Simulation summary

Sc4Pt2Zn [R-3m] by r2SCAN+SOC → density of states within about 0.4 eV of the Fermi level 0.613 states/eV per atom